Relaxed structures from a DFT study of the As vacancy at the As core of the Lomer edge dislocation in GaAs (F-43m)

They can include metastable forms and reference structures, such as a clean host or a free molecule. Learned potentials proposed many of the starting structures, and made any amorphous part.

The defect in the dipole's cell (As279Ga280, charge -1), relaxed in r2SCAN:
559
Lattice="19.9079 -20.1493 -2.0116 19.9108 20.1493 1.9971 0 0 16.0337" pbc="T T T"
Ga 19.883 -17.994 -0.002
As 22.005 -16.568 -0.005
As 17.982 -16.514 0.005
Ga 20.433 -12.251 -0.005
Ga 24.429 -12.282 -0.009
Ga 12.598 -12.059 -0.005
Ga 16.54 -12.142 0.003
As 26.509 -10.881 -0.011
As 18.527 -10.753 -0.003
As 22.449 -10.811 -0.009
As 10.615 -10.699 -0.005
As 14.6 -10.726 -0.01
Ga 8.634 -6.683 -0.004
Ga 12.597 -6.682 -0.006
Ga 16.49 -6.579 -0.005
Ga 20.369 -6.475 -0.008
Ga 24.385 -6.457 -0.011
Ga 28.474 -6.364 -0.011
Ga 32.574 -6.363 -0.007
As 10.615 -5.367 -0.005
As 6.729 -5.229 -0.004
As 14.501 -5.229 -0.005
As 18.349 -5.048 -0.008
As 22.32 -5.024 -0.012
As 26.364 -4.959 -0.011
As 34.684 -4.959 -0.001
As 30.524 -4.835 -0.008
Ga 9.398 -1.238 -0.004
Ga 11.833 -1.239 -0.004
Ga 5.547 -0.824 -0.001
Ga 15.683 -0.823 -0.006
Ga 1.529 -0.74 0.004
Ga 19.702 -0.74 -0.008
Ga 23.745 -0.687 -0.015
Ga 37.302 -0.682 0.001
Ga 27.85 -0.569 0.004
Ga 33.154 -0.464 0.038
As 31.735 1.564 0.232
Ga 29.188 3.278 1.574
As 19.542 -19.404 2.004
Ga 18.294 -15.103 2.002
Ga 22.257 -15.143 1.997
As 20.332 -13.675 1.999
As 24.347 -13.737 1.995
As 16.516 -13.497 2.022
Ga 14.609 -9.367 1.991
Ga 18.528 -9.362 2.002
Ga 22.456 -9.363 1.995
Ga 26.503 -9.387 1.993
Ga 30.526 -9.395 1.993
Ga 10.619 -9.35 1.988
As 8.611 -8.029 1.996
As 12.622 -8.026 1.996
As 16.561 -7.955 1.996
As 20.469 -7.899 1.997
As 24.466 -7.922 1.992
As 28.514 -7.867 1.992
Ga 10.616 -4.033 1.998
Ga 6.845 -3.866 1.999
Ga 14.387 -3.868 1.999
Ga 18.162 -3.631 1.996
Ga 22.141 -3.59 1.991
Ga 26.244 -3.489 1.99
Ga 34.808 -3.49 1.996
Ga 30.524 -3.327 1.994
As 8.792 -2.514 1.999
As 12.44 -2.516 1.999
As 5.119 -2.218 2.002
As 16.112 -2.218 1.997
As 20.051 -2.152 1.993
As 24.068 -2.11 1.987
As 36.983 -2.11 1.999
As 28.24 -1.981 2.001
As 32.81 -1.982 1.988
Ga 8.172 1.91 2.002
Ga 13.061 1.909 1.999
Ga 4.025 2.1 2.004
Ga 17.209 2.099 1.996
Ga 21.259 2.154 1.992
Ga 25.275 2.219 1.972
Ga 35.779 2.22 2.016
As 10.616 3.107 2
As 6.224 3.466 2.002
As 15.008 3.466 1.998
As 19.136 3.581 1.993
As 23.161 3.633 1.984
As 26.898 3.983 1.958
As 34.156 3.983 2.028
Ga 8.599 7.722 2.001
Ga 12.634 7.721 2
Ga 16.713 7.867 1.998
Ga 20.709 7.897 1.994
Ga 24.601 8.006 1.985
Ga 28.543 8.09 1.99
As 10.617 9.246 2.001
As 14.631 9.268 2.001
As 18.692 9.337 1.998
As 22.614 9.396 1.991
As 26.541 9.423 1.997
Ga 24.652 13.571 1.992
Ga 16.756 13.693 2.003
Ga 20.771 13.675 1.997
As 18.821 15.126 2.002
As 22.792 15.101 1.996
Ga 31.874 3.25 2.405
As 29.316 1.557 3.756
Ga 30.744 5.151 3.796
As 28.738 6.619 3.892
Ga 19.945 -18.004 4.009
As 22.042 -16.566 4.003
As 18.071 -16.513 4.011
Ga 20.441 -12.251 4.004
Ga 24.433 -12.281 3.999
Ga 16.555 -12.134 4.026
Ga 12.614 -12.022 4.001
As 26.513 -10.88 3.997
As 22.455 -10.81 3.999
As 10.624 -10.692 3.993
As 14.623 -10.708 3.999
As 18.539 -10.747 4.013
Ga 8.637 -6.685 3.998
Ga 12.597 -6.685 4
Ga 16.492 -6.579 4
Ga 20.371 -6.475 4
Ga 24.387 -6.456 3.994
Ga 28.477 -6.363 3.994
Ga 32.577 -6.364 3.998
As 10.617 -5.367 4.002
As 6.731 -5.231 4.001
As 14.502 -5.231 4.003
As 18.35 -5.048 3.999
As 22.321 -5.024 3.995
As 26.366 -4.959 3.988
As 34.686 -4.959 3.997
As 30.527 -4.835 3.995
Ga 9.399 -1.24 4.004
Ga 11.835 -1.242 4.005
Ga 5.548 -0.824 4.006
Ga 15.684 -0.825 4.001
Ga 1.531 -0.741 4.008
Ga 19.701 -0.744 3.997
Ga 23.75 -0.682 3.985
Ga 37.307 -0.686 4.001
Ga 33.203 -0.573 3.987
Ga 27.9 -0.468 3.956
As 7.748 0.526 4.006
As 13.485 0.526 4.003
As 3.671 0.693 4.01
As 17.562 0.692 4
As 21.598 0.743 3.996
As 25.643 0.831 3.985
As 35.408 0.818 4.02
Ga 10.62 4.634 4.003
Ga 6.402 4.91 4.005
Ga 14.841 4.91 4.001
Ga 18.907 5.007 3.995
Ga 22.894 5.046 3.986
Ga 26.733 5.319 3.968
Ga 34.42 5.346 4.012
As 8.583 6.214 4.004
As 12.658 6.214 4.003
As 16.809 6.41 4
As 20.843 6.469 3.993
As 24.704 6.629 3.985
As 32.513 6.779 4.003
Ga 14.641 10.762 4.004
Ga 18.688 10.785 4.002
Ga 22.615 10.788 3.995
Ga 26.532 10.784 3.988
As 16.677 12.227 4.005
As 20.674 12.25 4
As 24.581 12.196 3.994
As 12.629 12.282 4.006
Ga 22.98 16.519 3.999
Ga 19.002 16.56 4.006
As 21.091 17.998 4.003
As 31.758 1.401 4.052
Ga 28.829 2.684 5.893
Ga 28.606 8.034 5.892
As 19.554 -19.408 6.012
Ga 18.291 -15.096 6.014
Ga 22.258 -15.141 6.007
As 20.33 -13.672 6.01
As 24.347 -13.735 6.004
As 16.477 -13.521 6.023
Ga 10.613 -9.352 6.001
Ga 14.618 -9.354 6.003
Ga 18.534 -9.359 6.016
Ga 22.458 -9.362 6.003
Ga 26.504 -9.387 6
Ga 30.527 -9.395 6
As 8.612 -8.029 6.001
As 12.621 -8.031 6.003
As 16.569 -7.947 6.008
As 20.473 -7.896 6.008
As 24.468 -7.922 5.998
As 28.514 -7.867 5.998
Ga 10.617 -4.038 6.008
Ga 6.847 -3.87 6.006
Ga 14.389 -3.871 6.008
Ga 18.159 -3.639 6.008
Ga 22.142 -3.589 5.997
Ga 26.252 -3.476 5.974
Ga 34.816 -3.503 6.003
Ga 30.524 -3.33 5.996
As 8.793 -2.518 6.007
As 12.441 -2.52 6.009
As 5.122 -2.22 6.01
As 16.112 -2.22 6.006
As 20.048 -2.156 6.002
As 24.069 -2.106 5.989
As 36.985 -2.111 6.004
As 28.252 -1.955 5.955
As 32.818 -1.999 5.994
Ga 8.182 1.909 6.01
Ga 13.054 1.909 6.007
Ga 4.051 2.097 6.014
Ga 17.187 2.098 6.003
Ga 21.205 2.147 5.999
Ga 25.153 2.219 5.987
Ga 35.908 2.216 6.019
As 10.618 3.107 6.008
As 6.24 3.467 6.011
As 14.997 3.467 6.006
As 19.106 3.583 6.002
As 23.081 3.636 5.997
As 26.797 3.935 5.973
As 34.272 3.939 6.01
As 30.552 4.284 6.034
Ga 8.602 7.721 6.008
Ga 12.638 7.721 6.007
Ga 16.719 7.867 6.004
Ga 20.72 7.895 5.997
Ga 24.62 8 5.986
As 10.62 9.246 6.008
As 14.636 9.268 6.007
As 18.7 9.335 6.003
As 22.629 9.39 5.995
As 26.586 9.382 5.95
Ga 24.652 13.572 5.994
Ga 16.757 13.692 6.008
Ga 20.772 13.675 6.004
As 18.822 15.126 6.008
As 22.792 15.102 6.002
Ga 32.253 2.659 6.093
As 29.285 1.349 7.937
Ga 19.945 -18.004 8.015
As 22.042 -16.566 8.011
As 18.069 -16.513 8.018
Ga 24.432 -12.28 8.009
Ga 20.439 -12.247 8.014
Ga 16.542 -12.148 8.027
Ga 12.634 -11.982 8.033
As 26.512 -10.878 8.006
As 18.529 -10.756 8.019
As 22.454 -10.808 8.009
As 10.615 -10.682 8.011
As 14.637 -10.681 8.024
Ga 8.634 -6.693 8.011
Ga 12.597 -6.692 8.011
Ga 16.481 -6.594 8.026
Ga 20.37 -6.474 8.011
Ga 24.387 -6.453 7.996
Ga 28.472 -6.366 8.001
Ga 32.578 -6.368 8.005
As 10.615 -5.375 8.011
As 6.732 -5.235 8.009
As 14.499 -5.235 8.013
As 18.341 -5.058 8.015
As 22.32 -5.022 8.003
As 26.368 -4.952 7.982
As 34.689 -4.965 8.008
As 30.525 -4.842 7.997
Ga 9.399 -1.243 8.012
Ga 11.834 -1.243 8.012
Ga 5.552 -0.827 8.015
Ga 15.68 -0.826 8.009
Ga 1.539 -0.747 8.019
Ga 19.695 -0.746 8.005
Ga 23.739 -0.692 7.997
Ga 37.316 -0.696 8.012
Ga 27.84 -0.615 7.998
Ga 33.225 -0.628 8.017
As 7.75 0.526 8.014
As 13.482 0.526 8.011
As 3.677 0.691 8.018
As 17.556 0.692 8.007
As 21.589 0.742 8.002
As 25.633 0.82 7.99
As 35.424 0.817 8.019
Ga 10.618 4.635 8.012
Ga 6.403 4.912 8.015
Ga 14.834 4.911 8.01
Ga 18.889 5.009 8.006
Ga 22.859 5.053 8
Ga 26.693 5.294 7.981
Ga 34.374 5.296 8.015
Ga 30.537 5.575 8.024
As 8.583 6.216 8.014
As 12.653 6.216 8.012
As 16.798 6.414 8.01
As 20.818 6.477 8.005
As 24.676 6.625 7.991
As 28.528 6.828 7.982
As 32.543 6.834 8.028
Ga 14.643 10.761 8.011
Ga 18.691 10.785 8.007
Ga 22.62 10.784 7.998
Ga 26.551 10.76 7.956
As 16.679 12.226 8.011
As 20.678 12.248 8.005
As 24.596 12.179 7.981
As 12.632 12.281 8.012
Ga 22.982 16.518 8.006
Ga 19.005 16.559 8.012
As 21.094 17.998 8.01
As 31.769 1.326 8.08
Ga 28.791 2.672 9.946
As 19.552 -19.408 10.019
Ga 18.282 -15.096 10.022
Ga 22.252 -15.141 10.016
As 20.323 -13.673 10.018
As 24.343 -13.735 10.013
As 16.465 -13.524 10.03
Ga 10.617 -9.35 10.022
Ga 18.523 -9.364 10.024
Ga 22.454 -9.36 10.013
Ga 26.5 -9.385 10.011
Ga 30.523 -9.393 10.011
As 8.609 -8.03 10.02
As 12.619 -8.027 10.022
As 16.547 -7.969 10.039
As 20.464 -7.899 10.016
As 24.466 -7.917 10.006
As 28.511 -7.865 10.009
Ga 10.615 -4.039 10.015
Ga 6.845 -3.873 10.015
Ga 14.385 -3.872 10.017
Ga 18.158 -3.634 10.014
Ga 22.135 -3.592 10.008
Ga 26.227 -3.517 9.999
Ga 34.825 -3.518 10.022
Ga 30.526 -3.362 10.011
As 8.791 -2.519 10.014
As 12.438 -2.52 10.016
As 5.121 -2.222 10.018
As 16.108 -2.22 10.014
As 20.045 -2.154 10.01
As 24.063 -2.114 10.002
As 36.988 -2.115 10.017
As 28.226 -2.028 10
As 32.824 -2.028 10.023
Ga 8.181 1.908 10.018
Ga 13.051 1.909 10.014
Ga 4.051 2.097 10.022
Ga 17.181 2.097 10.011
Ga 21.195 2.145 10.006
Ga 25.137 2.203 9.995
Ga 35.915 2.204 10.025
As 10.616 3.108 10.017
As 6.239 3.467 10.019
As 14.993 3.467 10.014
As 19.098 3.584 10.01
As 23.071 3.635 10.004
As 26.773 3.932 9.992
As 34.278 3.932 10.028
As 30.525 4.261 10.007
Ga 8.6 7.723 10.018
Ga 12.634 7.723 10.017
Ga 16.71 7.869 10.014
Ga 20.702 7.903 10.009
Ga 24.599 8.001 9.995
Ga 28.507 8.167 9.985
As 10.617 9.249 10.018
As 14.63 9.271 10.017
As 18.686 9.342 10.015
As 22.612 9.394 10.003
As 26.503 9.468 9.995
Ga 24.661 13.556 9.992
Ga 16.76 13.688 10.017
Ga 20.773 13.675 10.009
As 18.823 15.126 10.015
As 22.8 15.092 10.004
Ga 14.591 -9.387 10.063
Ga 32.26 2.672 10.077
As 29.282 1.327 11.944
Ga 19.936 -18.003 12.023
As 22.034 -16.566 12.02
As 18.059 -16.512 12.025
Ga 20.423 -12.252 12.025
Ga 24.423 -12.281 12.018
Ga 16.522 -12.148 12.035
As 26.505 -10.88 12.015
As 18.512 -10.759 12.026
As 22.443 -10.811 12.018
As 10.606 -10.69 12.029
Ga 8.633 -6.686 12.023
Ga 12.594 -6.684 12.026
Ga 16.49 -6.577 12.027
Ga 20.369 -6.474 12.018
Ga 24.383 -6.459 12.015
Ga 28.472 -6.367 12.016
Ga 32.577 -6.365 12.021
As 10.613 -5.368 12.022
As 6.728 -5.231 12.021
As 14.499 -5.231 12.023
As 18.348 -5.046 12.02
As 22.319 -5.023 12.014
As 26.361 -4.963 12.013
As 34.681 -4.95 12.041
As 30.525 -4.84 12.025
Ga 9.397 -1.243 12.019
Ga 11.832 -1.243 12.019
Ga 5.55 -0.827 12.023
Ga 15.678 -0.825 12.017
Ga 1.537 -0.748 12.026
Ga 19.693 -0.746 12.014
Ga 23.735 -0.695 12.008
Ga 37.312 -0.692 12.022
Ga 27.826 -0.627 12.005
Ga 33.211 -0.613 12.024
As 7.748 0.526 12.022
As 13.48 0.526 12.018
As 3.675 0.691 12.025
As 17.554 0.692 12.015
As 21.586 0.742 12.01
As 25.628 0.817 12.001
As 35.419 0.82 12.029
Ga 10.615 4.635 12.021
Ga 6.399 4.912 12.024
Ga 14.83 4.911 12.019
Ga 18.883 5.009 12.015
Ga 22.85 5.053 12.008
Ga 26.677 5.296 12.004
Ga 34.359 5.296 12.037
Ga 30.515 5.577 11.988
As 8.579 6.216 12.022
As 12.65 6.216 12.021
As 16.793 6.414 12.018
As 20.811 6.478 12.012
As 24.664 6.629 11.999
As 28.508 6.835 11.987
As 32.524 6.829 12.033
Ga 14.638 10.764 12.022
Ga 18.681 10.79 12.021
Ga 22.607 10.792 12.005
Ga 26.521 10.798 12.014
As 16.671 12.234 12.028
As 24.57 12.205 12.011
As 12.628 12.285 12.024
As 20.667 12.255 12.014
Ga 22.987 16.508 12.013
Ga 19.008 16.556 12.023
As 21.099 17.99 12.018
Ga 12.536 -12.113 12.125
As 14.556 -10.765 12.069
As 31.765 1.351 12.088
Ga 28.798 2.661 13.929
As 19.54 -19.403 14.027
Ga 18.248 -15.102 14.036
Ga 22.235 -15.142 14.026
As 20.3 -13.679 14.028
As 24.332 -13.738 14.022
As 16.437 -13.52 14.037
Ga 10.612 -9.35 14.034
Ga 14.609 -9.365 14.032
Ga 18.526 -9.361 14.027
Ga 22.453 -9.363 14.021
Ga 26.5 -9.387 14.019
Ga 30.524 -9.395 14.02
As 8.608 -8.027 14.027
As 12.619 -8.028 14.027
As 16.56 -7.954 14.027
As 20.467 -7.899 14.022
As 24.464 -7.922 14.019
As 28.511 -7.868 14.02
Ga 10.614 -4.033 14.026
Ga 6.844 -3.868 14.025
Ga 14.386 -3.866 14.026
Ga 18.161 -3.63 14.024
Ga 22.137 -3.59 14.018
Ga 26.236 -3.501 14.019
Ga 34.797 -3.473 14.049
Ga 30.526 -3.327 14.026
As 8.79 -2.514 14.025
As 12.439 -2.515 14.025
As 5.118 -2.218 14.028
As 16.111 -2.216 14.023
As 20.049 -2.15 14.021
As 24.065 -2.111 14.015
As 36.98 -2.105 14.031
As 28.234 -1.996 14.029
Ga 8.178 1.909 14.026
Ga 13.05 1.909 14.023
Ga 4.045 2.098 14.03
Ga 17.182 2.097 14.019
Ga 21.196 2.145 14.013
Ga 25.144 2.217 14.001
Ga 35.899 2.22 14.031
As 10.614 3.107 14.026
As 6.234 3.467 14.027
As 14.992 3.467 14.023
As 19.098 3.584 14.019
As 23.069 3.636 14.011
As 26.779 3.94 14.011
As 34.256 3.937 14.046
As 30.496 4.29 13.979
Ga 8.595 7.723 14.027
Ga 12.631 7.722 14.026
Ga 16.707 7.868 14.023
Ga 20.7 7.899 14.018
Ga 24.585 8.015 13.995
Ga 28.524 8.134 14.013
As 10.613 9.248 14.026
As 14.627 9.27 14.026
As 18.685 9.34 14.023
As 22.601 9.404 14.009
As 26.514 9.445 14.018
Ga 24.65 13.57 14.021
Ga 16.753 13.697 14.038
Ga 20.77 13.675 14.023
As 18.82 15.127 14.03
As 22.791 15.101 14.023
As 32.796 -1.95 14.07
Ga 32.22 2.693 14.127
As 7.746 0.527 16.031
As 13.484 0.528 16.027
As 3.669 0.693 16.034
As 17.561 0.694 16.024
As 21.599 0.745 16.018
As 25.644 0.818 16
As 35.41 0.833 16.035
As 29.29 1.411 15.978
Ga 10.613 4.634 16.031
Ga 6.392 4.911 16.033
Ga 14.831 4.91 16.028
Ga 18.884 5.006 16.026
Ga 22.847 5.046 16.02
Ga 26.633 5.349 16.008
As 8.575 6.215 16.031
As 12.649 6.215 16.03
As 16.793 6.412 16.027
As 20.809 6.474 16.023
As 24.625 6.653 15.999
As 28.535 6.788 16.008
Ga 14.639 10.762 16.032
Ga 18.686 10.785 16.029
Ga 22.613 10.788 16.021
Ga 26.533 10.781 16.029
As 16.675 12.226 16.035
As 20.672 12.25 16.026
As 24.58 12.194 16.025
As 12.628 12.282 16.034
Ga 22.978 16.519 16.027
Ga 18.999 16.561 16.035
As 21.089 17.999 16.031
Ga 34.318 5.321 16.051
As 32.315 6.622 16.122
Ga 30.305 5.164 16.214
